{"formula": "YSc3O6", "sg": "Ia-3", "case": "holes", "xc": "r2SCAN+SOC", "highest power factor over relaxation time (300 K) [×10¹⁰ W/(m K² s)]": 18, "highest power factor over relaxation time (600 K) [×10¹⁰ W/(m K² s)]": 29, "highest power factor over relaxation time (900 K) [×10¹⁰ W/(m K² s)]": 32}